First-principles data

* Sc2InAl3N6 [Pm]: SOGGA calculated bandgap 1.33 eV
* Zn5Cd3O8 [#156], keeping the Mg3Zn5O8 lattice: HSE calculated bandgap 1.08 eV